Simulation summary

Calculations on AgKCsSb (P2_1/m) ((001)-plane biaxial strain: -1.2%) with r2SCAN+D3(BJ)+SOC yield a total energy per atom referenced to zero strain of 0.654 meV/atom and a direction-averaged in-plane stress σ_ip (positive for tension) of -0.236 GPa.

With MACE-MPA-0 (machine-learned potential), we obtain for MoV2O8 (Cmm2) (uniaxially strained by -2.25% along [010]) a total energy per atom referenced to zero strain of 3.759 meV/atom and a uniaxial stress (+ tensile, − compressive) of -3.600 GPa.

With r2SCAN+D4, we obtain for ordered In0.25Ga0.75Te0.5Se0.5 (R3m) ((0001)-plane biaxial strain: -1%) a total energy per atom referenced to zero strain of 1.738 meV/atom and a direction-averaged in-plane stress σ_ip (positive for tension) of -0.989 GPa.

With PET-OMAD-S (machine-learned potential), we obtain for Si3C2 (Cm) ((001)-plane biaxial strain: -0.8%) a total energy per atom referenced to zero strain of 1.208 meV/atom and a direction-averaged in-plane stress σ_ip (positive for tension) of -2.042 GPa.

Calculations on hexagonal Mg3BN3 ((0001)-plane biaxial strain: -0.75%) with MS1 yield a total energy per atom referenced to zero strain of 1.210 meV/atom and a direction-averaged in-plane stress σ_ip (positive for tension) of -1.762 GPa.

With r2SCAN+D3(BJ)-ATM, we obtain for ilmenite-type TiZnO3 ((0001)-plane biaxial strain: +2.4%, cell clamped out of plane) a total energy per atom referenced to zero strain of 18.58 meV/atom and a direction-averaged in-plane stress σ_ip (positive for tension) of 11.51 GPa.

With DFT (r2SCAN), we obtain for HgCs2GeSe4 (I-42m) (uniaxially strained by -2.4% along [110]) a total energy per atom referenced to zero strain of 0.996 meV/atom and a uniaxial stress (+ tensile, − compressive) of -0.400 GPa.

Calculations on Ru3CuNi2Pt2 (Fmmm) ((001)-plane biaxial strain: +2%) with PET-MAD-S 1.6 (machine-learned potential) yield a total energy per atom referenced to zero strain of 9.428 meV/atom and a direction-averaged in-plane stress σ_ip (positive for tension) of 5.620 GPa.

Calculations on Fr2NbSeCl5 (I4mm) (-1.5% uniaxial strain along [001]) with DFT-PBEsol yield a total energy per atom referenced to zero strain of 0.224 meV/atom and a uniaxial stress (+ tensile, − compressive) of -0.163 GPa.

With DFT (r2SCAN), we obtain for CdCuAgSiTe4 (I-4) ((110)-plane biaxial strain: +2%) a total energy per atom referenced to zero strain of 5.968 meV/atom and a direction-averaged in-plane stress σ_ip (positive for tension) of 1.593 GPa.

With DFT-PBEsol, we obtain for zincblende CdSe (F-43m) (uniaxially strained by -2.4% along [111]) a total energy per atom referenced to zero strain of 3.135 meV/atom and a uniaxial stress (+ tensile, − compressive) of -1.374 GPa.

With r2SCAN+D3(BJ), we obtain for ordered Sb2Se2Te0.5S0.5 (P2/m) ((001)-plane biaxial strain: -1.5%) a total energy per atom referenced to zero strain of 3.671 meV/atom and a direction-averaged in-plane stress σ_ip (positive for tension) of -1.445 GPa.

Calculations on cuprite Cu2O (strained +4.5% in shear between [110] and [001]) with r2SCAN+D3(BJ)-ATM yield a total energy per atom referenced to zero strain of 0.446 meV/atom and a tangential stress of 0.261 GPa.

Calculations on ordered Cd0.4Hg0.4Zn0.2S (I-4m2) ((001)-plane biaxial strain: -1.5%) with DFT (r2SCAN) yield a total energy per atom referenced to zero strain of 1.794 meV/atom and a direction-averaged in-plane stress σ_ip (positive for tension) of -0.799 GPa.

Calculations on B3 MgSe ((001)-plane biaxial strain: +3%, cell clamped out of plane) with vdW-DF yield a total energy per atom referenced to zero strain of 13.82 meV/atom and a direction-averaged in-plane stress σ_ip (positive for tension) of 2.421 GPa.

Calculations on ZnBeS2 (R3m) ((0001)-plane biaxial strain: -0.8%) with MS2 yield a total energy per atom referenced to zero strain of 1.723 meV/atom and a direction-averaged in-plane stress σ_ip (positive for tension) of -1.674 GPa.